triclinic C₁₅H₁₆N₂O₂ (P1̄); r2SCAN+rVV10; effective mass of holes in a direction inclined at 10° to [11̄0] 10 mₑ; effective mass of holes in a direction inclined at 16° to [111̄] 29 mₑ
triclinic C₁₃H₁₄FIN₂ (P1̄); r2SCAN+rVV10; hole effective mass at 2 degrees from the crystallographic a direction 15 mₑ; effective mass of holes in a direction inclined at 7° to [011̄] 30 mₑ
triclinic Cs(C₂HO₄)(C₂H₂O₄)·2H₂O (P1̄); r2SCAN+rVV10; effective mass of holes in a direction inclined at 6° to [011̄] 9.4 mₑ; effective mass of holes in a direction inclined at 22° to [111] 35 mₑ
Rb2Tl2CdBr6 (C2/m); r2SCAN+rVV10; m_h* along b 0.83 mₑ; hole effective mass m_h* at 15° from the (001) normal 0.87 mₑ; hole effective mass at 15 degrees from the crystallographic a direction 1.9 mₑ